Crystal	Symmetry	System	Functional	Remark	Result
CsRb2Na3As2	R-3m	-	r²SCAN+SOC	doubtful: the cell and its end members may not have kept one structure	energy relative to the composition-weighted average of Cs3Na3As2 and Rb3Na3As2 in their R-3m forms -11.67 meV atom⁻¹
TiSi3C4	P3m1	-	PBEsol	-	elastic stiffness constant C13 83.39 GPa; elastic stiffness constant C33 452.1 GPa; elastic stiffness constant C44 36.07 GPa; Poisson's ratio from the Hill-averaged bulk and shear moduli 0.309; polycrystalline longitudinal sound velocity 9.731 km/s; transverse sound velocity vt of the polycrystalline aggregate 5.114 km/s
ordered Mg0.75Cd0.25Te	P-43m	-	r²SCAN	-	a-axis lattice constant 6.488 Å; ρ_calc 4.231 g/cm^3; average distance from each atom to its closest neighbor 2.804 Å
SrNiAuCd	R3m	(11-20) plane strained biaxially by +3%	r²SCAN	-	V/N 24.2 Å³ per atom
Al5N4Sb	R3m	-	r²SCAN	-	V/N 13.5 Å³ per atom
CaMgZn2Ga	I-4m2	-	SG4	-	V/N 20.0 Å³ per atom
AgZn3InSe5	P1	-	LDA	doubtful: it includes the strain energy of another functional's geometry	ΔEf -0.52 eV atom⁻¹
In2NP	P3m1	(0001) in-plane biaxial strain of +1.5%, no out-of-plane cell relaxation	PBEsol	-	min. optical phonon freq. at Γ (imag. as negative) 42.42 cm⁻¹